Calculated properties

formula, theory, result
adsorbed CH2C(CH2)C(CH2)CH2 on Al-terminated RuAl(100), rev-vdW-DF2, closest C(ads)–Al(surf) contact 2.15 Å; longest C–C bond in the adsorbed species 1.47 Å
CCHCHCHC adsorbed on the Al-terminated θ-CuAl2(001) surface, rev-vdW-DF2, closest C(ads)–Al(surf) contact 2.00 Å; longest C–C bond in the adsorbed species 1.43 Å; longest carbon-hydrogen bond length in the adsorbate 1.10 Å
CH3C adsorbed on the Al/Sc termination of Al3Sc(111), rev-vdW-DF2, closest C(ads)–Al(surf) contact 1.96 Å; closest C(ads)–Sc(surf) contact 2.19 Å; closest H(ads)–Sc(surf) contact 2.17 Å; adsorbate C–C bond length 1.50 Å; longest carbon-hydrogen bond length in the adsorbate 1.15 Å